Formula & System & Functional & Remark & Harmonic wavenumber [cm-1] \\
\hline
otherwise pristine 2×1-reconstructed silicon (001) surface & band of the wag of SiH2 bonded to two Si (one mode per cell) at the reacting site before the step SiH2* → Si* + H2(g) (bridging the two atoms of one dimer (Si and Si)), 2.4 nm² surface cell & DFT (PBEsol) & - & 528 \\
(101) surface of α-cristobalite SiO$_{2}$ with 4.9 Q³ silanols/nm² & band of the skeletal bend at C bonded to Mo and O (mixed with the skeletal bend at Mo bonded to five C and O; the 3rd highest in wavenumber of 4 such; one mode per cell) at the reacting site after the step Mo(CO)6 → Mo(CO)5* + CO, 1.6 nm² surface cell & rev-vdW-DF2 & such values missed their lab check in r2SCAN+rVV10; the product may have lower forms & 462 \\